Computed values

diamond-cubic Ge (Fd-3m), Cd on Ge's site, at the measured lattice, charge -1, spin 1/2, about Cs symmetry, nucleus: Ge with 3 Ge at 2.42 to 2.43 Å and 1 Cd at 2.51 Å, 4.15 Å from the atom with the most spin | HSE (remark: probably depends on the cell's size; sensitive to the k-mesh; rough, as it's sensitive to the k-mesh; the isotropic part lacks core polarization) | isotropic ⁷³Ge hyperfine coupling a 3.76 MHz | axial ⁷³Ge hyperfine coupling b (A∥ = a + 2b) -0.28 MHz